| Crystal | Symmetry | System | Functional | Remark | Result |
|---|---|---|---|---|---|
| GaBP2 | P3m1 | -3% biaxial strain in the (0001) plane | LDA | - | strain energy per atom 23.80 meV per atom; average in-plane stress (tensile positive) -8.732 GPa |
| tetragonal GaAlN2 | P4/mmm | -2% biaxial strain in the (100) plane | PBEsol | - | strain energy per atom 14.63 meV per atom; average in-plane stress (tensile positive) -13.03 GPa |
| monoclinic BeCu2BrCl3 | Cm | -1.6% biaxial strain in the (010) plane | PBEsol | - | strain energy per atom 1.785 meV per atom; average in-plane stress (tensile positive) -0.891 GPa |
| triclinic LuMoO4Br | P-1 | +0.8% uniaxial strain along [001] | PBEsol | - | strain energy per atom 0.311 meV per atom; uniaxial stress (tension positive) 0.741 GPa |
| HgNi | Pm-3m | -2.25% biaxial strain in the (001) plane, other dimensions held | PET-MAD-S 1.6 (machine-learned potential) | - | strain energy per atom 13.75 meV per atom; average in-plane stress (tensile positive) -6.909 GPa |
| cubic Ca3AlO | Pm-3m | +0.5% uniaxial strain along [110] | LDA | doubtful: the k-mesh, or the interpolation on it, may be too coarse | strain energy per atom 0.147 meV per atom; uniaxial stress (tension positive) 0.443 GPa |
| orthorhombic GeO2 | Ima2 | +2% uniaxial strain along [100] | PET-OMat-S (machine-learned potential) | - | strain energy per atom 1.107 meV per atom; uniaxial stress (tension positive) 0.963 GPa |
| monoclinic In2PbGeTe2 | Cm | +3% biaxial strain in the (001) plane | rVV10 | - | strain energy per atom 11.70 meV per atom; average in-plane stress (tensile positive) 1.619 GPa |
| marcasite FeS2 | Pnnm | -0.75% biaxial strain in the (001) plane | PBEsol | - | strain energy per atom 1.907 meV per atom; average in-plane stress (tensile positive) -2.977 GPa |
| Ga2PSb | P3m1 | +0.5% uniaxial strain along [1-100] | PET-OMat-S (machine-learned potential) | - | strain energy per atom 0.173 meV per atom; uniaxial stress (tension positive) 0.418 GPa |
| trigonal GaAl2P3 | P3m1 | -2.4% uniaxial strain along [0001] | PET-OMAD-S+D3(BJ) (machine-learned potential) | - | strain energy per atom 4.997 meV per atom; uniaxial stress (tension positive) -3.345 GPa |
| tetragonal SrC2 | I4/mmm | +2.4% biaxial strain in the (110) plane | AM05 | - | strain energy per atom 8.312 meV per atom; average in-plane stress (tensile positive) 2.971 GPa |